Q: What does r2SCAN give for an In atom (neighbours O at 2.00, 2.05, 2.09 and 2.21 Å; nearest metal Zn at 2.96 Å; 2.36 Å from the defect) at an O vacancy (charge +2; the missing O was bonded to 3 In and 1 Zn; nearest metals In at 2.2 Å, Zn at 2.3 Å, In at 2.4 Å, In at 2.6 Å and Ga at 3.1 Å) in InGaZnO₄ (amorphous) (remark: not checked against measurements; a learned potential made the glass; without the cell's charged background, about 0.2 eV higher per unit of positive charge; with the core hole its sign may differ)?
A: The initial-state contribution to the In 1s binding energy shift from the average over In atoms in the defect-free film is 0.78 eV and the change in the atom's initial-state In 1s binding energy on introducing the defect is 0.96 eV.